Simulation summary

compound & case & method & remark & surface-normal component of the infrared intensity per cell [km/mol] \\
\hline
hydroxylated (101) face of α-cristobalite SiO$_2$ with 4.9 OH nm⁻² present as single silanols & band of the bend of OH bonded to Hf and Si (one mode per cell) at the reacting site after the step O-HfBr3* + H → O-HfBr2* + HBr (earlier: HfBr4 binds at O-H and loses Br as HBr), supercell cross-section 1.6 nm² & r2SCAN+rVV10 & not checked against measurements; the product may have lower forms & 120 \\